Computed values

- Al substituting for Hf paired with an O vacancy at the 180° domain wall on (100) in polar orthorhombic (Pca2₁) HfO$_{2}$, unreversed tetragonal mode, in-register polar layers, q = +1, pair at nonpolar parent positions (0, 0, 0) and (0.25, -0.25, 0.25), O site (CN = 3), A$_{DW}$ = 51 Å² per pair: r2SCAN+rVV10 shortest bond distance around Al at the energetically preferred domain-wall site 1.82 angstrom, q$_{Bader}$(Al) at the most stable domain-wall site 2.59 e, minimum bond length at Al in the domain where the defect is lowest in energy 1.81 angstrom, Bader charge on Al in the energetically favored domain 2.59 e